We ran transition-state theory on rev-vdW-DF2//r2SCAN+rVV10 on the reaction HfCp(NMe2)3 → Hf(C5H5)(NMe2)2* + NMe2* (HfCp(NMe2)3 = (cyclopentadienyl)tris(dimethylamido)hafnium) at a full inhibitor layer of isopropanol (bound by iPrOH → C3H7O* + ½ H2; 3.4 per nm²), less one molecule per cell, on bare (111) face of copper (1.48 nm² periodic slab, gas held at 10 Pa) (remark: not checked against measurements; a lower path may exist; the inhibitors move aside, over an unknown barrier; with estimated vibrations) and found that its log10 of the rate constant of the reaction from the adsorbed state in s⁻¹ (250 °C) is -13.9.
When the reaction SnCl4 → SnCl3* + Cl* (opening one of the surface's Si-Si bonds) on Si(100)-(2×1), with one Cl on each dimer atom (1.18 nm² cell, gas at 10 Pa) is calculated with transition-state theory on optB88-vdW//r2SCAN+rVV10 (remark: r2SCAN+rVV10 missed its lab check on sticking probabilities; an approximate top, which may be no true saddle; its electronic state is in doubt; the product can fall back, so it assumes a further step that takes 1 s; with estimated vibrations), the log10 of the net rate per site in s⁻¹, ignoring competing reactions (150 °C) is -24.4, the log10 of the net rate per site in s⁻¹, ignoring competing reactions (250 °C) is -22.2, the log10 of the net rate per site in s⁻¹, ignoring competing reactions (350 °C) is -20.6 and the log10 of the net rate per site in s⁻¹, ignoring competing reactions (450 °C) is -19.5.
When the reaction MoCl5 → MoCl4* + Cl* at a full inhibitor layer of acetylacetone (enol) (bound by Hacac + OH* → C5H7O2* + H2O; 3.3 per nm²) on amorphous HfO2 with 6.7 OH per nm² (1.19 nm² cell, gas at 10 Pa) is calculated with transition-state theory on HSE06-D3(BJ)//r2SCAN+rVV10 (remark: not checked against measurements; an electron may have moved between the precursor and the surface; from a constrained structure, not a true saddle; its electronic state is in doubt; one patch of a glass that a learned potential made; the adsorbed precursor is ionized, so this holds only at about one per cell; the top may be a constrained point on the way into the layer; the top of the way in, as none of the reaction's own was located; with estimated vibrations), the log10 of the rate constant of the reaction from the adsorbed state in s⁻¹ (400 °C) is -4.5.
We ran RPBE//r2SCAN+rVV10 on an inhibitor layer of pyridine (bound by pyridine → C5H4N* + ½ H2) on bare cubic TaN(100), distorted (1.54 nm² cell) (remark: r2SCAN+rVV10 missed its lab check on layers' densities and losses; its electronic state is in doubt; r2SCAN+rVV10's magnetism here may be an artefact) and found that its saturation coverage (until sites run out or further molecules gain over 1.5 eV less than the first) is 3.9 molecules per nm².
When bis(ethylcyclopentadienyl)ruthenium adsorbed on a full inhibitor layer of (dimethylamino)trimethylsilane (bound by SiMe3(NMe2) → SiC3H9* + C2H6N*; 1.2 per nm²), less one molecule per cell, on W(110) + (2×1)-O(3-fold hollow) at θ = 1/2 (1.70 nm² periodic slab model) is calculated with r2SCAN+rVV10 (remark: not checked against measurements), the molecular adsorption energy (negative if bound) is -1.16 eV.
We ran r2SCAN+rVV10 on tetrakis(dimethylamido)hafnium adsorbed on a full inhibitor layer of butanethiol (bound by BuSH + OH* → C4H9S* + H2O; 4.1 per nm²) on OH-terminated a-MoO$_3$ (4.1 OH/nm²) as a model for molybdenum native oxide (1.46 nm² periodic slab model) (remark: not checked against measurements; one patch of a glass that a learned potential made) and found that its molecular adsorption energy (negative if bound) is -0.95 eV.
We ran r2SCAN+rVV10 on the reaction C4H9S* + H2 → BuSH + H* at a full inhibitor layer of butanethiol (bound by BuSH → C4H9S* + ½ H2; 6.1 per nm²) on bare Co(0001) (1.47 nm² cell) (remark: this method missed its lab check on layers' densities and losses) and found that its reaction energy (from the separated reactants to the adsorbed products) is 0.37 eV, its reaction energy (from the separated reactants to the separated products) is 1.58 eV and its desorption energy of the gaseous product is 1.21 eV.
When the reaction HfCp2Cl2 → Hf(C5H5)Cl2* + C5H5* (with further changes of bonds; HfCp2Cl2 = dichlorobis(cyclopentadienyl)hafnium) on amorphous-like RuO$_2$ layer on Ru(0001) with 3.8 surface OH per nm² (modelling Ru's native oxide) (1.57 nm² periodic slab model) is calculated with RPBE//r2SCAN+rVV10 (remark: r2SCAN+rVV10 missed its lab check on barriers; a lower path may exist; its electronic state is in doubt; one patch of a glass that a learned potential made; other bonds change too), the transition-state energy (relative to the separated reactants) is 1.78 eV.
When the reaction MoOF3* + H2 → MoHOF2* + HF on hydroxylated monoclinic ZrO2(-111), with 4.5 bridging OH per nm², carrying the product of O-H* + MoOF4 → O-MoOF3* + HF (1.33 nm² cell, gas at 10 Pa) is calculated with transition-state theory on optB88-vdW//r2SCAN+rVV10 (remark: not checked against measurements; the saddle may be that of another motion), the log10 of the reverse rate constant in s⁻¹ (250 °C) is 11.4 and the log10 of the reaction probability per collision (250 °C) is -15.1.
When the reaction Ru(EtCp)2 → C14H17Ru* + H* (by C-H scission, on the surface's metal atoms; Ru(EtCp)2 = bis(ethylcyclopentadienyl)ruthenium) at a full inhibitor layer of p-toluidine (bound by toluidine → C7H8N* + ½ H2; 5.6 per nm²) on bare (100) face of TiN (1.78 nm² periodic slab, gas held at 10 Pa) is calculated with transition-state theory on r2SCAN+rVV10 (remark: not checked against measurements; a surface atom is drawn up, over an unknown barrier; from a constrained structure, not a true saddle; its electronic state is in doubt; the final products' energy is unknown; with estimated vibrations), the log10 of the net rate per site in s⁻¹, ignoring competing reactions (150 °C) is -78.5, the log10 of the net rate per site in s⁻¹, ignoring competing reactions (250 °C) is -63.6 and the log10 of the net rate per site in s⁻¹, ignoring competing reactions (350 °C) is -53.5.
We ran HSE06-D3(BJ)//r2SCAN+rVV10 on the reaction O-H* + WOCl4 → O-WOCl3* + HCl at a full inhibitor layer of aniline (bound by aniline + OH* → C6H6N* + H2O; 4.5 per nm²) on amorphous Al$_2$O$_3$ film surface with an areal OH density of 7.2/nm² (1.11 nm² periodic slab model) (remark: not checked against measurements; from a constrained structure, not a true saddle; its electronic state is in doubt; one patch of a glass that a learned potential made; the slab has a lower form) and found that its transition-state energy (relative to the separated reactants) is 3.35 eV, its activation barrier (from the adsorbed state) is 3.90 eV and its shift of the transition-state energy by the inhibitor (inhibited less uninhibited surface, each at its best site) is 4.85 eV.
When the reaction C5H14NSi* → CH2* + C4H12NSi* at a full inhibitor layer of (dimethylamino)trimethylsilane (bound by SiMe3(NMe2) → SiC5H14N* + ½ H2; 1.8 per nm²) on bare (111) face of platinum (1.67 nm² periodic slab model) is calculated with RPBE//r2SCAN+rVV10 (remark: r2SCAN+rVV10 missed its lab check on layers' densities and losses), the activation barrier is 0.85 eV.
We ran transition-state theory on HSE06-D3(BJ)//r2SCAN+rVV10 on MoCl5 adsorbed on a full inhibitor layer of benzoic acid (bound by PhCOOH + OH* → C7H5O2* + H2O; 3.4 per nm²), less one molecule per cell, on amorphous SiO$_2$ film surface with an areal OH density of 4.1/nm² (1.45 nm² periodic slab, gas held at 10 Pa) (remark: not checked against measurements; one patch of a glass that a learned potential made; the slab has a lower form; with estimated vibrations) and found that its log10 of the equilibrium fractional coverage by the intact molecule, ignoring reactions (400 °C) is -3.9.
We ran transition-state theory on optB88-vdW//r2SCAN+rVV10 on the reaction Ru(tmm)(CO)3 → Ru(tmm)(CO)2* + CO* (Ru(tmm)(CO)3 = tricarbonyl(trimethylenemethane)ruthenium) at a full inhibitor layer of imidazole (bound by imidazole → C3H3N2* + ½ H2; 4.4 per nm²) on bare (0001) face of ruthenium (1.57 nm² periodic slab, gas held at 10 Pa) (remark: not checked against measurements; a spectator ligand has slipped on or left its metal; the inhibitors move aside, over an unknown barrier; with estimated vibrations) and found that its log10 of the rate constant of the reaction from the adsorbed state in s⁻¹ (250 °C) is -9.7.
We ran r2SCAN+rVV10 on the reaction Hf(NMe2)4 → C8H23HfN4* + H* (by C-H scission; Hf(NMe2)4 = tetrakis(dimethylamido)hafnium) at a full inhibitor layer of (dimethylamino)trimethylsilane (bound by SiMe3(NMe2) → SiC4H12N* + CH3*; 1.1 per nm²) on uncovered WC(0001) terminated by W (0.88 nm² periodic slab model) (remark: not checked against measurements; other bonds change too) and found that its reaction energy (from the separated reactants to the adsorbed products) is -1.24 eV.
We ran transition-state theory on HSE06-D3(BJ)//r2SCAN+rVV10 on the reaction Ru(cymene)(chd·H)* + H2 → Ru(chd·H)(H2)* + cymene on β-Si3N4(0001) with 6.0 OH and 6.0 NH per nm², carrying the product of O-H* + Ru(cymene)(chd) → O-Ru(cymene)(chd·H)* (1.50 nm² periodic slab, gas held at 10 Pa) (remark: not checked against measurements; a lower path may exist; from a constrained structure, not a true saddle; the slab has a lower form; with estimated vibrations) and found that its log10 of the rate constant of the reaction from the adsorbed state in s⁻¹ (250 °C) is 0.0.
When the reaction Ru(EtCp)2 → Ru(EtCp)* + EtCp* (Ru(EtCp)2 = bis(ethylcyclopentadienyl)ruthenium) on hydroxylated wurtzite ZnO(0001), with 5.6 bridging OH per nm² (1.08 nm² cell) is calculated with rev-vdW-DF2//r2SCAN+rVV10 (remark: not checked against measurements; the polar slab has an unscreened field), the reaction energy (from the separated reactants to the adsorbed products) is -0.47 eV.
We ran transition-state theory on optB88-vdW//r2SCAN+rVV10 on the reaction MoF6 → MoF4* + F* + F* at a full inhibitor layer of aniline (bound by aniline → C6H6N* + ½ H2; 2.6 per nm²) on bare (110) face of molybdenum (1.54 nm² periodic slab, gas held at 10 Pa) (remark: not checked against measurements; each molecule is taken to wait as the bound ion; the inhibitors move aside, over an unknown barrier; with estimated vibrations) and found that its log10 of the reverse rate constant in s⁻¹ (400 °C) is 2.8.
When the reaction [C6H6N]* + MoCl5 → Cl* + [C6H6N]MoCl4 at a full inhibitor layer of aniline (bound by aniline + OH* → C6H6N* + H2O; 3.3 per nm²), less one molecule per cell, on (0001) facet of hexagonal La$_2$O$_3$ bearing 10.0 hydroxyl (OH) groups per square nanometer (1.20 nm² periodic slab model) is calculated with HSE06-D3(BJ)//r2SCAN+rVV10 (remark: not checked against measurements; in the adsorbed product the ligand only bridges to the surface; its electronic state is in doubt; the slab has a lower form; the surface has many forms, and lower ones may exist), the reaction energy (from the separated reactants to the adsorbed products) is -2.17 eV.
When H2O adsorbed on a full inhibitor layer of 3-hexyne (bound by hexyne + H* → C6H11*; 2.7 per nm²) on W native oxide, modeled as a-WO$_3$ with 4.1 OH/nm² (1.46 nm² periodic slab, gas held at 10 Pa) is calculated with transition-state theory on optB88-vdW//r2SCAN+rVV10 (remark: r2SCAN+rVV10 missed its lab check on layers' densities and losses; one patch of a glass that a learned potential made), the log10 of the equilibrium fractional coverage by the intact molecule, ignoring reactions (250 °C) is -7.3.
When the reaction O-H* + Ru(tmm)(CO)3 → O-Ru(CO)3(tmm·H)* (Ru(tmm)(CO)3 = tricarbonyl(trimethylenemethane)ruthenium) on hydroxylated rutile SnO$_2$(110) surface, terminal OH density 4.7 nm⁻² and bridging OH density 4.7 nm⁻² (1.29 nm² periodic slab, gas held at 10 Pa) is calculated with transition-state theory on HSE06-D3(BJ)//r2SCAN+rVV10 (remark: r2SCAN+rVV10 missed its lab check on sticking probabilities; a lower path may exist; other bonds change too; sensitive to the slab's thickness), the Arrhenius activation energy of the reaction from the adsorbed state (250 °C) is 1.15 eV, the log10 of the rate constant of the reaction from the adsorbed state in s⁻¹ (250 °C) is 1.1, the log10 of the reverse rate constant in s⁻¹ (250 °C) is 4.9 and the log10 of the forward rate per site in s⁻¹, ignoring the reverse reaction (250 °C) is -6.9.
We ran transition-state theory on optB88-vdW//r2SCAN+rVV10 on H2 adsorbed on a full inhibitor layer of butanethiol (bound by BuSH → C4H9S* + H*; 5.1 per nm²) on pristine C54-TiSi$_2$(001) (1.57 nm² periodic slab model) (remark: r2SCAN+rVV10 missed its lab check on layers' densities and losses; the slab has a lower form) and found that its log10 of the rate constant of molecular desorption in s⁻¹ (150 °C) is 12.1, its log10 of the rate constant of molecular desorption in s⁻¹ (250 °C) is 12.0, its log10 of the rate constant of molecular desorption in s⁻¹ (350 °C) is 12.0 and its log10 of the rate constant of molecular desorption in s⁻¹ (450 °C) is 11.9.
When the reaction Ge-H* + SiH3Cl → Ge-Cl* + SiH4 on H-terminated Si$_{0.5}$Ge$_{0.5}$(100)-(2×1) (one H per dimer atom) (1.22 nm² periodic slab model) is calculated with r2SCAN+rVV10 (remark: one random arrangement of the alloy), the length of the new Ge-Cl bond in the product is 2.19 Å.
When MoCl5 adsorbed on a full inhibitor layer of (dimethylamino)trimethylsilane (bound by SiMe3(NMe2) → SiC5H14N* + ½ H2; 2.0 per nm²), less one molecule per cell, on bare (111) face of rhodium (0.99 nm² periodic slab model) is calculated with rev-vdW-DF2//r2SCAN+rVV10 (remark: not checked against measurements; its electronic state is in doubt; r2SCAN+rVV10's magnetism here may be an artefact), the molecular adsorption energy (negative if bound) is -3.83 eV.